| Compound | System | Theory | Remark | Intrinsic-atomic-orbital (IAO) charge of B (ground state) [e] |
|---|---|---|---|---|
| SiO2 on Si(110) | added B atom (bonded to 3 O at 1.35 to 1.36 Å; 4.1 Å into the amorphous SiO2 from the interface) at a Si dangling bond (backed by three O) with B in place of the Si (charge 0; 4.1 Å into the amorphous SiO2 from the interface) in a stack | HSE06 | one small model of the interface | 0.73 |